ωB97M-V//ωB97X-D3(BJ) predicts that the gas-phase dissociation PdCp(OH) → Pd(OH) + Cp (remark: not checked against measurements; a ground state's spin is unsure) has a bond dissociation energy D_0 of 2.05 eV.
r2SCAN-D4//ωB97X-D3(BJ) gives the gas-phase dissociation Ti(O)H2 → TiH2 + O (remark: not checked against measurements) a bond dissociation energy D_0 of 7.20 eV.
ωB97M-V//ωB97X-D3(BJ) gives the unimolecular decomposition of IrOBr2(g) to IrBr2(g) and O(g) (remark: not checked against measurements) a bond dissociation energy D_0 of 4.04 eV.
PBE0-D3(BJ)//ωB97X-D3(BJ) predicts that the gas-phase dissociation PHEt → PEt + H (remark: not checked against measurements) has a bond dissociation energy D_0 of 3.13 eV.
B2GP-PLYP-D3(BJ)//ωB97X-D3(BJ) predicts that the gas-phase dissociation SnCl3(OSiMe3) → SnCl3 + OSiMe3 (remark: not checked against measurements) has a bond dissociation energy D_0 of 3.99 eV.
r2SCAN-D4//ωB97X-D3(BJ) gives the gas-phase dissociation WO2(NEtMe)2 → WO2(NEtMe) + NEtMe (remark: not checked against measurements) a bond dissociation energy D_0 of 3.70 eV.
PBE0-D3(BJ)//ωB97X-D3(BJ) gives the unimolecular gas-phase decomposition of W(PF3)2 to W(PF3) + PF3 (remark: not checked against measurements; a ground state's spin is unsure) a bond dissociation energy D_0 of 1.75 eV.
r2SCAN-D4//ωB97X-D3(BJ) predicts that bond scission in a free Ga(AsH3) molecule yielding Ga and AsH3 (remark: not checked against measurements) has a bond dissociation energy D_0 of 0.27 eV.
CCSD(T)//ωB97X-D3(BJ) gives the unimolecular gas-phase decomposition of SiCl3(OH) to SiCl3 + OH (remark: not checked against measurements) a bond dissociation energy D_0 of 5.58 eV.
ωB97M-V//ωB97X-D3(BJ) predicts that the gas-phase dissociation In(C5Me5)Me → InMe + C5Me5 (remark: not checked against measurements) has a bond dissociation energy D_0 of 0.94 eV.
B2GP-PLYP-D3(BJ)//ωB97X-D3(BJ) gives the gas-phase dissociation SnMe(NH2)3 → Sn(NH2)3 + CH3 (remark: not checked against measurements) a bond dissociation energy D_0 of 2.73 eV.
CCSD(T)//ωB97X-D3(BJ) gives the unimolecular decomposition of BCl2(NH3)(g) to BCl(NH3)(g) and Cl(g) (remark: not checked against measurements) a bond dissociation energy D_0 of 4.21 eV.
r2SCAN-D4//ωB97X-D3(BJ) predicts that the unimolecular gas-phase decomposition of CF3SF5 to SF5 + CF3 (parent molecule: trifluoromethylsulfur pentafluoride) (remark: not checked against measurements) has a bond dissociation energy D_0 of 2.46 eV.
ωB97M-V//ωB97X-D3(BJ) predicts that the gas-phase dissociation RhBr(CO)3 → Rh(CO)3 + Br (remark: not checked against measurements) has a bond dissociation energy D_0 of 3.17 eV.
r2SCAN-D4//ωB97X-D3(BJ) gives the gas-phase dissociation ZrMe → Zr + CH3 (remark: not checked against measurements; a ground state's spin is unsure; an atom's spin-orbit lowering may be too small) a bond dissociation energy D_0 of 2.65 eV.
PBE0-D3(BJ)//ωB97X-D3(BJ) gives the unimolecular decomposition of SiClBr2(g) to SiBr2(g) and Cl(g) (remark: not checked against measurements) a bond dissociation energy D_0 of 3.01 eV.